DFT results

* Rh(111) with no preadsorbed species, band of the skeletal bend at N bonded to two C and two Rh (mixed with the skeletal bend at Rh bonded to N and 9 Rh; the lower in wavenumber of 2 such; one mode per cell) at the reacting site before the step NMe2* + H* → HNMe2 (earlier: HNMe2 dissociates at a bond to H), computational cell 1.0 nm² in area: r²SCAN+rVV10 (remark: such values missed their lab check in r2SCAN+rVV10) harmonic frequency ω 304 1/cm, ω_harm (D in place of H) 276 1/cm
* hydroxylated α-Al2O3(0001), with 15.3 bridging OH per nm², band of the Mo-F stretch of F bonded to Mo (mixed with the Al-O stretch of OH bonded to two Al; one mode per cell) at the reacting site before the step O-H* + (O)2MoF4* → (O)3MoF3* + HF (earlier: MoF6 binds at O-H and loses F as HF, then the grafted group loses F as HF to another O-H), 1.4 nm² cell: rev-vdW-DF2 (remark: such values missed their lab check in r2SCAN+rVV10; less sure, as it couples to atoms that were held) harmonic frequency ω 563 1/cm
* otherwise H-terminated Si(001)-2×1, band of the wag of GeH2 bonded to two Ge (one mode per cell) at the reacting site after the step Ge2H6(g) → Ge2H5* + H* (at the two atoms of one dimer (bare Ge and bare Ge)), computational cell 2.4 nm² in area: DFT-PBEsol (remark: the product may have lower forms) harmonic frequency ω 577 1/cm
* clean Ge(100)-p(2×2) with buckled dimers, gain peak (mostly the umbrella of CH3 bonded to N) in the infrared difference spectrum (after less before, reacting groups only, field normal to the surface, 20 cm-1 line width) of the step Hf(NEtMe)4 → Hf(NEtMe)3* + NEtMe*, computational cell 1.3 nm² in area: r²SCAN+rVV10 (remark: the product may have lower forms) harmonic frequency ω 1423 1/cm
* aminated monoclinic HfO2(001), with 3.8 bridging NH2 and 3.8 bridging OH per nm², band of the O-H stretch of hydrogen-bonded OH bonded to two Hf (the higher in wavenumber of 2 such; one mode per cell) at the reacting site after the step N-H* + MoO2Cl2 → N-MoO2Cl* + HCl, 1.1 nm² cell: DFT-PBEsol (remark: such values missed their lab check in r2SCAN+rVV10; the product may have lower forms) harmonic frequency ω 2652 1/cm
* c-diindium trioxide, In-site Al neighboring In-site Mo (AlIn–MoIn), charge +3, C1 symmetry, local vibrational mode: the 2nd highest of 3 found about its light atoms, mostly of atoms other than the defect's Al, in a phonon gap: DFT-r2SCAN (remark: its lab check passed, but had no case like this; the structure may be metastable in r2SCAN; further local modes may be missing) harmonic frequency ω 280 1/cm
* GaN (gallium mononitride), Ga-site B neighboring a N vacancy (BGa–VN), charge +1, C3v symmetry, local vibrational mode: the 4th highest of 5, in a phonon gap: DFT-r2SCAN (remark: its lab check passed, but had no case like this) harmonic frequency ω 425 1/cm, harmonic vibrational frequency with the defect's ¹¹B replaced by ¹⁰B 430 1/cm
* beta-gallium sesquioxide (space group #12), Ga-site Be neighboring Ga-site Si (BeGa–SiGa), charge 0, at a 4-fold site of Ga, C1 symmetry, local vibrational mode: the 3rd highest of 4: RPBE at r²SCAN's lattice (remark: its lab check passed, but had no case like this; may lie within the host's longitudinal optical band) harmonic frequency ω 818 1/cm
* α-cristobalite SiO2(101) surface with 4.9 single silanol groups per nm², band of the O-H stretch of weakly hydrogen-bonded OH bonded to Si (the 2nd highest in wavenumber of 3 such; one mode per cell) at the reacting site after the step Hf-O-H* + TiCl4 → Hf-O-TiCl3* + HCl (earlier: HfCl4 binds at O-H and loses Cl as HCl, then H2O replaces the grafted group's Cl with OH, releasing HCl (three times)), computational cell 1.6 nm² in area: r²SCAN+rVV10 (remark: such values missed their lab check in r2SCAN+rVV10; the product may have lower forms) harmonic frequency ω 3723 1/cm, ω_harm (D in place of H) 2711 1/cm
* zinc-blende InP (space group F-43m), C on P's site next to a vacancy of P, charge 0, C1 symmetry, local vibrational mode: the 3rd highest of 3, mainly a stretch of In-C: PBEsol at r²SCAN's lattice ω_harm (64-site cell, 1 k-point) 463 1/cm
* Au(111) with no preadsorbed species, band of the antisymmetric Si-C stretch of CH3 bonded to Si (mixed with the rock of CH3 bonded to Si; one mode per cell) at the reacting site after the step SiMe3(NMe2) → SiMe3* + NMe2*, computational cell 1.2 nm² in area: rev-vdW-DF2 (remark: such values missed their lab check in r2SCAN+rVV10; the real surface's full reconstruction is left out; the product may have lower forms) harmonic frequency ω 659 1/cm
* cubic yttrium sesquioxide, Y-site Hf neighboring an O self-interstitial (Hf_Y–O_i), charge -2, C1 symmetry, local vibrational mode: the highest of 3, mainly a stretch of Hf-O: RPBE at r²SCAN's lattice (remark: its lab check passed, but had no case like this) harmonic frequency ω 670 1/cm
* 4H-SiC(0001), with one OH on each top Si atom, loss peak (mostly the O-H stretch of hydrogen-bonded OH bonded to Si) in the infrared difference spectrum (after less before, reacting groups only, field normal to the surface, 20 cm-1 line width) of the step O-H* + HfCl4 → O-HfCl3* + HCl, 1.0 nm² cell: r²SCAN+rVV10 (remark: an idealized termination; the product may have lower forms) harmonic frequency ω 3637 1/cm
* β-Si3N4(0001) (NH2: 6.0 nm⁻², NH: 6.0 nm⁻²), band of the twist of NH2 bonded to Hf and Si (mixed with the wag of NH2 bonded to Hf and Si; 2 modes per cell) at the reacting site after the step N-H* + HfCl4 → N-HfCl3* + HCl, computational cell 1.5 nm² in area: rev-vdW-DF2 (remark: such values missed their lab check in r2SCAN+rVV10; the product may have lower forms) ω_harm (intensity-weighted mean) 953 1/cm
* InGaZnO4 (amorphous, surface OH: 6.9 nm⁻²), band of the W-F stretch of F bonded to W (one mode per cell) at the reacting site after the step O-WF5* + H2O → O-WF4(OH)* + HF (earlier: WF6 binds at O-H and loses F as HF), computational cell 1.2 nm² in area: DFT-PBEsol (remark: such values missed their lab check in r2SCAN+rVV10; one small patch, and a learned potential made the glass; the product may have lower forms) harmonic frequency ω 592 1/cm
* orthorhombic Si2N2O (disilicon dinitride oxide) (space group #36), Si-site B (BSi), charge +1, C1 symmetry, local vibrational mode: the 3rd highest of 3, in a phonon gap: DFT-r2SCAN (remark: its lab check passed, but had no case like this) harmonic frequency ω 820 1/cm, harmonic vibrational frequency with the defect's ¹¹B replaced by ¹⁰B 823 1/cm, mode wavenumber in the harmonic approximation (one N 1.58 Å from the defect's B labelled as ¹⁵N rather than ¹⁴N) 805 1/cm